* InZnTe (Pnma): r2SCAN+rVV10 net magnetization 0.00 μB/atom
* (012)-oriented PdFe2Mn surface (Immm): DFT-r2SCAN E_surf 1.86 J m-2